PBEsol+DMFT run on Rb2MnI6 [Fm-3m], (111) surface, 6.4 Å film finished: highest long-lived on-site d-electron moment in the paramagnetic (PM) phase = 3.749 μB, instantaneous d-shell moment (maximum over sites) = 3.916 μB